PdNiF4 (P21/c) was studied in DFT-r2SCAN, where its mass density equals 5.91 g/cc, its energy relative to the most stable decomposition products equals 25 meV per atom and its crystal binding energy relative to isolated atoms equals 3.85 eV/atom. bismuth selenoiodide (Pnma) was studied in HSEsol, where its magnetic moment equals 0.00 μB/atom.